{"compound": "TmTiO3Cl", "space_group": "C2/m, no. 12", "method": "r2SCAN", "electron m* (∥ b) [m₀]": 2.1, "conduction-band effective mass at 6° from the a axis [m₀]": 29}
{"compound": "KCd2MoF8", "space_group": "P2/m, no. 10", "method": "r²SCAN+U", "electron m* (∥ b) [m₀]": 0.55, "electron effective mass m_e* at 21° to [10−1] [m₀]": 0.59, "electron effective mass m_e* at 18° to [101] [m₀]": 0.66}
{"compound": "KH2AsO4", "space_group": "I-42d, no. 122", "method": "r2SCAN", "electron eff. mass (ab plane) [m₀]": 0.52, "electron m* (∥ c) [m₀]": 0.59}
{"compound": "V4O5F7", "space_group": "P1", "method": "r²SCAN+U", "electron m* (∥ b) [m₀]": 0.76, "electron effective mass m_e* along the a direction [m₀]": 3.8}
{"compound": "Rb2Sr2NpO6", "space_group": "C2/m, no. 12", "method": "r2SCAN", "electron effective mass m_e* along the a direction [m₀]": 17, "electron m* (∥ b) [m₀]": 30, "conduction-band effective mass normal to the (001) plane [m₀]": 45}
{"compound": "CaZrO3", "space_group": "P4/mbm, no. 127", "method": "r2SCAN", "electron eff. mass (ab plane) [m₀]": 0.77, "electron m* (∥ c) [m₀]": 0.39}
{"compound": "Na2BeSiSe4", "space_group": "I-4, no. 82", "method": "r2SCAN", "electron eff. mass (ab plane) [m₀]": 0.58, "electron m* (∥ c) [m₀]": 0.49}
{"compound": "Rb2KCdCl5", "space_group": "Immm, no. 71", "method": "r²SCAN+rVV10", "electron effective mass m_e* along the a direction [m₀]": 0.42, "electron m* (∥ b) [m₀]": 0.51, "electron m* (∥ c) [m₀]": 0.60}
{"compound": "FrSb(PO4)2", "space_group": "P-3, no. 147", "method": "r2SCAN", "electron eff. mass (ab plane) [m₀]": 0.91, "electron m* (∥ c) [m₀]": 1.7}
{"compound": "Ca5Ta4O15", "space_group": "P-3c1, no. 165", "method": "r2SCAN", "electron eff. mass (ab plane) [m₀]": 1.1, "electron m* (∥ c) [m₀]": 9.0}
{"compound": "K2AgAsBr6", "space_group": "R-3, no. 148", "method": "r²SCAN+rVV10", "electron eff. mass (ab plane) [m₀]": 0.44, "electron m* (∥ c) [m₀]": 0.37}
{"compound": "C12H8S4", "space_group": "P-1", "method": "r²SCAN+rVV10", "effective electron mass at 6° to the c direction [m₀]": 0.49, "m_e* (15° from a*) [m₀]": 6.7, "effective mass of electrons (20° from the normal to the a–c plane) [m₀]": 20}
{"compound": "C14H15BrO4S", "space_group": "P-1, no. 2", "method": "r²SCAN+rVV10", "conduction-band effective mass at 22° from the a axis [m₀]": 7.8, "electron effective mass m_e* at 11° to [1−11] [m₀]": 9.1, "electron effective mass m_e* at 19° to [1−1−1] [m₀]": 43}
{"compound": "Sn(HF2)F3", "space_group": "C2/c", "method": "r²SCAN+rVV10", "effective electron mass at 2° to the c direction [m₀]": 0.57, "m_e* (2° from a*) [m₀]": 0.70, "electron m* (∥ b) [m₀]": 0.80}
{"compound": "Cs3MgH5", "space_group": "I4/mcm, no. 140", "method": "r2SCAN", "electron eff. mass (ab plane) [m₀]": 1.2, "electron m* (∥ c) [m₀]": 0.61}
{"compound": "Tb3InS6", "space_group": "Pnnm", "method": "r2SCAN", "electron m* (∥ c) [m₀]": 0.32, "electron effective mass m_e* along the a direction [m₀]": 0.60, "electron m* (∥ b) [m₀]": 1.5}
{"compound": "Ca2MgWO6", "space_group": "P2_1/c, no. 14", "method": "r2SCAN", "electron m* (∥ b) [m₀]": 1.7, "conduction-band effective mass at 23° from the a axis [m₀]": 2.1, "electron effective mass at 23° from the normal to the ab plane [m₀]": 2.4}
{"compound": "Ni2PdTiO6", "space_group": "R3", "method": "r²SCAN+U", "electron eff. mass (ab plane) [m₀]": 2.5, "electron m* (∥ c) [m₀]": 1.0}
{"compound": "Mg2PbBi2", "space_group": "P-3m1, no. 164", "method": "r²SCAN+rVV10", "electron eff. mass (ab plane) [m₀]": 0.068, "electron m* (∥ c) [m₀]": 1.0}
{"compound": "K2Cd(CO3)2", "space_group": "R-3m, no. 166", "method": "r2SCAN", "electron eff. mass (ab plane) [m₀]": 0.49, "electron m* (∥ c) [m₀]": 1.1}
{"compound": "Mn2VI6", "space_group": "C2/m, no. 12", "method": "r²SCAN+U+rVV10", "electron m* (∥ b) [m₀]": 0.58, "electron effective mass m_e* at 24° to [101] [m₀]": 2.8, "electron effective mass m_e* at 17° to [10−1] [m₀]": 33}
{"compound": "RbSr2RuO5", "space_group": "Immm, no. 71", "method": "r2SCAN", "electron effective mass m_e* along the a direction [m₀]": 1.3, "electron m* (∥ c) [m₀]": 19, "electron m* (∥ b) [m₀]": 34}
{"compound": "K2B2S7", "space_group": "C2/c, no. 15", "method": "r2SCAN", "m_e* (13° from a*) [m₀]": 0.37, "effective electron mass at 13° to the c direction [m₀]": 4.4, "electron m* (∥ b) [m₀]": 12}
{"compound": "YScH2Br4", "space_group": "P-6m2, no. 187", "method": "r²SCAN+rVV10", "electron eff. mass (ab plane) [m₀]": 4.2, "electron m* (∥ c) [m₀]": 18}